crystal & symmetry & system & functional & remark & surface energy [J/m2] \\
\hline
Sc$_2$Hf$_3$N$_4$(10$\bar{1}$0) surface & P$\bar{3}$m1, No. 164 & 8.3 Å film & HSE06 & doubtful: it includes the strain energy of another functional's geometry & 2.75 \\
NbZnGa & P4/nmm & (001) surface, 13.6 Å film & PBEsol & - & 2.22 \\
Pd4Au3Sn & I4/mmm & (100) surface, 8.4 Å film & PBEsol & - & 1.40 \\
BaV$_2$CoO$_8$(11$\bar{2}$0) surface & P$\bar{3}$, No. 147 & 7.7 Å film & SevenNet-l3i5 (machine-learned potential) & - & 0.35 \\
ordered Mg$_{0.25}$Cd$_{0.75}$S$_{0.25}$Se$_{0.75}$(010) surface & Cm, No. 8 & 10.6 Å film & LDA & doubtful: it includes the strain energy of another functional's geometry & 0.43 \\
Pb$_3$SSe$_2$(010) surface & P2$_1$/m, No. 11 & 6.4 Å film & WC & doubtful: it includes the strain energy of another functional's geometry & 0.54 \\
TlCoCl$_3$(10$\bar{1}$0) surface & P6$_3$/mmc, No. 194 & 17.6 Å film & PET-OMat-S (machine-learned potential) & - & 0.04 \\
Gd$_2$Tl(11$\bar{2}$0) surface & P6$_3$/mmc, No. 194 & 5.4 Å film & PBEsol & - & 0.88 \\
KCaSbI6 & P312 & (11-20) surface, 11.8 Å film & AM05 & doubtful: it includes the strain energy of another functional's geometry & 0.15 \\
HfRhNiZn(100) surface & I$\bar{4}$m2, No. 119 & 6.0 Å film & MACE-MPA-0 (machine-learned potential) & - & 1.59 \\
MnAu$_4$Ag(101) surface & P4/mmm, No. 123 & 9.4 Å film & HSE06 & not the ground state; doubtful: it includes the strain energy of another functional's geometry & 1.14 \\
Mg$_2$Sc$_2$Zr(101) surface & I4/mmm, No. 139 & 9.5 Å film & PET-OMAD-S (machine-learned potential) & - & 1.29 \\
Al$_2$NP(11$\bar{2}$0) surface & R3m, No. 160 & 8.7 Å film & PBEsol & - & 0.53 \\
Ni$_4$Cu$_3$(100) surface & I4/mmm, No. 139 & 4.9 Å film & HSE06 & doubtful: it includes the strain energy of another functional's geometry & 1.41 \\
AuAg4 & I4/mmm & (110) surface, 6.1 Å film & r²SCAN+SOC & doubtful: it includes the strain energy of another functional's geometry & 1.06 \\
WMn2Ga & P4/mmm & (110) surface, 8.4 Å film & PET-OMat-S (machine-learned potential) & - & 2.17 \\